DFT results

We ran rev-vdW-DF2 on an ordered monolayer of the alkyne C20H38 (R-C≡CH → RCC* + ½ H2, R = octadecyl) on bare Cu(111) (5.21 molecules per nm², 2 per cell) (remark: this kind of calculation missed its lab check) and found that its monolayer thickness (top atom of the uncoated surface to top atom of the molecules, excluding H) is 22.0 Å.